DFT results

When a freestanding Hf0.5Zr0.5O2 membrane with (100) faces and 6 cation layers, derived from the centrosymmetric Pbcn polymorph (orientation given for a 4.9 Å × 5.7 Å × 5.2 Å cell, alternating hafnium and zirconium planes, biaxial strain ε = +1.5%, bare surfaces) is calculated with r²SCAN+rVV10 (remark: the same calculation in HSE06 missed its lab check; the k-mesh can miss a band edge), the ionisation energy from the bulk band edge (mean of both faces) is 7.98 eV. When a slab model of the orthorhombic Pca21 HfO2 (010) surface (free-standing, 6 cation layers) (bulk P along [001], H2O surface density of 1 per 26 Å² on each of the two faces) is calculated with r²SCAN+rVV10 (remark: the same calculation in HSE06 missed its lab check; sensitive to the arrangement of H; the k-mesh can miss a band edge), the ionisation energy from the bulk band edge (mean of both faces) is 6.97 eV. When a free-standing (001) film of 4 cation layers cut from monoclinic (P21/c) ZrO2 (with 2 H2O taken up on each face per 27 Å² cell) is calculated with one-shot HSE06 on r²SCAN+rVV10 orbitals and geometries (remark: this method missed its lab check; sensitive to the arrangement of H; the k-mesh can miss a band edge), the ionisation energy from the bulk band edge (mean of both faces) is 7.12 eV.